- BaSrCu$_{3}$O$_{5}$ (Amm2, #38), (001)-plane biaxial strain: -1%: DFT (PBEsol) mean density of states in a window of roughly ±0.2 eV centred on E$_{F}$ 0.325 states/eV per atom, E$_{strain}$ 1.420 meV/atom, average in-plane stress (σ$_{xx}$ + σ$_{yy}$)/2 (tensile > 0) -1.602 GPa
- Zn4N2BrI (R-3m): BEEF-vdW mean density of states in a window of roughly ±0.2 eV centred on E$_{F}$ 0.115 states/eV per atom
- Ag$_{2}$RhCu (P4mm, #99): hybrid DFT (HSE06) mean density of states in a window of roughly ±0.2 eV centred on E$_{F}$ 0.402 states/eV per atom, near-E$_{F}$ spin polarization -33.71 %, maximum spin magnetic moment on a single atom 0.914 μB
- AuCu7 (Fm-3m): DFT (PBEsol) mean density of states in a window of roughly ±0.2 eV centred on E$_{F}$ 0.305 states/eV per atom, Hill shear modulus 58.02 GPa, aggregate Young's modulus Y (VRH) 156.2 GPa, C11 211.1 GPa, C12 147.4 GPa, C44 86.62 GPa
- WRu$_{3}$Si$_{2}$ (P4/mmm, #123): hybrid DFT (HSE06) mean density of states in a window of roughly ±0.2 eV centred on E$_{F}$ 0.250 states/eV per atom
- LaPt4Al3 (R-3m): optB88-vdW mean density of states in a window of roughly ±0.2 eV centred on E$_{F}$ 0.279 states/eV per atom
- ε-TaN (P$\bar{6}$2m, #189), (0001)-plane biaxial strain: +0.8%: HISS+SOC mean density of states in a window of roughly ±0.2 eV centred on E$_{F}$ 0.062 states/eV per atom, E$_{strain}$ 3.472 meV/atom, average in-plane stress (σ$_{xx}$ + σ$_{yy}$)/2 (tensile > 0) 6.189 GPa
- ZrRuSe (F-43m): SCAN mean density of states in a window of roughly ±0.2 eV centred on E$_{F}$ 0.105 states/eV per atom
- PdNiAuIn (Pmmm, #47): AM05 mean density of states in a window of roughly ±0.2 eV centred on E$_{F}$ 0.281 states/eV per atom
- HfTaNbAu (F$\bar{4}$3m, #216): hybrid DFT (HSE06) mean density of states in a window of roughly ±0.2 eV centred on E$_{F}$ 0.748 states/eV per atom, ⟨v$_{F}$⟩ 3.968 10⁵ m/s, Hill shear modulus 62.76 GPa, aggregate Young's modulus Y (VRH) 168.2 GPa, C11 237.8 GPa, C12 144.4 GPa
- W3Mo (Cmcm): vdW-DF-cx mean density of states in a window of roughly ±0.2 eV centred on E$_{F}$ 0.469 states/eV per atom
- Hf$_{4}$IrAu (P4/mmm, #123), uniaxial [001] strain of +3%: TPSS mean density of states in a window of roughly ±0.2 eV centred on E$_{F}$ 0.517 states/eV per atom
- SrScRu2Ge2 (P4mm): LAK mean density of states in a window of roughly ±0.2 eV centred on E$_{F}$ 0.507 states/eV per atom
- TaZnAl2 (I-4m2): WC mean density of states in a window of roughly ±0.2 eV centred on E$_{F}$ 0.348 states/eV per atom, ⟨v$_{F}$⟩ 5.439 10⁵ m/s
- VReP$_{2}$ (P$\bar{3}$m1, #164): r2SCAN-L mean density of states in a window of roughly ±0.2 eV centred on E$_{F}$ 0.556 states/eV per atom, ⟨v$_{F}$⟩ 3.912 10⁵ m/s
- infinite-layer SrCuO2 (P4/mmm): DFT (PBEsol) mean density of states in a window of roughly ±0.2 eV centred on E$_{F}$ 0.178 states/eV per atom, ⟨v$_{F}$⟩ 6.756 10⁵ m/s, direction-averaged ω$_{p}$ 4.131 eV, ħω_p,ab 5.051 eV, Drude ħω_p (c-axis component) 0.413 eV, directionally averaged resistivity–mean free path product 20.12 10⁻¹⁶ Ω m²
- Hf$_{2}$MnIr (Fm$\bar{3}$m, #225): hybrid DFT (HSE06) mean density of states in a window of roughly ±0.2 eV centred on E$_{F}$ 0.108 states/eV per atom
- ZrZnCu4 (F-43m): r2SCAN+rVV10 mean density of states in a window of roughly ±0.2 eV centred on E$_{F}$ 0.238 states/eV per atom
- TiNb$_{2}$RuN$_{4}$ (Pmm2, #25): mBEEF mean density of states in a window of roughly ±0.2 eV centred on E$_{F}$ 0.319 states/eV per atom
- Ag3Al (Pmm2), on the lattice of Ag3In: WC (remark: doubtful: the k-mesh, or the interpolation on it, may be too coarse) mean density of states in a window of roughly ±0.2 eV centred on E$_{F}$ 0.316 states/eV per atom
- MgSn$_{2}$ (C2/m, #12), fixed InSn$_{2}$ cell: DFT (r2SCAN) mean density of states in a window of roughly ±0.2 eV centred on E$_{F}$ 0.535 states/eV per atom, ⟨v$_{F}$⟩ 10.05 10⁵ m/s, direction-averaged ω$_{p}$ 8.865 eV, directionally averaged resistivity–mean free path product 8.202 10⁻¹⁶ Ω m²
- LaAg2Al2 (I4/mmm), -1.5% biaxial strain in the (110) plane: hybrid DFT (HSE06) mean density of states in a window of roughly ±0.2 eV centred on E$_{F}$ 0.431 states/eV per atom, E$_{strain}$ 3.843 meV/atom, average in-plane stress (σ$_{xx}$ + σ$_{yy}$)/2 (tensile > 0) -1.907 GPa
- Cr$_{6}$AlGaN$_{2}$ (Fm$\bar{3}$m, #225): optB88-vdW mean density of states in a window of roughly ±0.2 eV centred on E$_{F}$ 1.063 states/eV per atom
- SrMgZnIn2 (I-4m2): hybrid DFT (HSE06) mean density of states in a window of roughly ±0.2 eV centred on E$_{F}$ 0.404 states/eV per atom
- Hf$_{2}$CO (P4/nmm, #129): DFT-LDA mean density of states in a window of roughly ±0.2 eV centred on E$_{F}$ 0.317 states/eV per atom
- Sr$_{4}$AuGa (P4/mmm, #123): r2SCAN+SOC mean density of states in a window of roughly ±0.2 eV centred on E$_{F}$ 0.817 states/eV per atom
- SrIn4Bi2 (C2/m), on the lattice of BaIn4Bi2: hybrid DFT (HSE06) mean density of states in a window of roughly ±0.2 eV centred on E$_{F}$ 0.434 states/eV per atom
- Mo2RhCu (Pmmm), on the lattice of Mo2RhPt: PBEsol+SOC mean density of states in a window of roughly ±0.2 eV centred on E$_{F}$ 0.709 states/eV per atom, ⟨v$_{F}$⟩ 4.278 10⁵ m/s
- TaVPt$_{6}$ (Cmmm, #65): DFT (PBEsol) mean density of states in a window of roughly ±0.2 eV centred on E$_{F}$ 0.617 states/eV per atom, near-E$_{F}$ spin polarization 17.66 %, maximum spin magnetic moment on a single atom 0.695 μB
- In$_{3}$Ga$_{2}$N$_{4}$As (R3m, #160), uniaxial [0001] strain of +1.5%: MS-B86bl mean density of states in a window of roughly ±0.2 eV centred on E$_{F}$ 0.040 states/eV per atom
- Ga$_{4}$NAs$_{2}$P (R3m, #160): DFT-LDA mean density of states in a window of roughly ±0.2 eV centred on E$_{F}$ 0.076 states/eV per atom
- BaMg$_{4}$Ga$_{2}$Si (P4/mmm, #123): r2SCAN+rVV10 mean density of states in a window of roughly ±0.2 eV centred on E$_{F}$ 0.325 states/eV per atom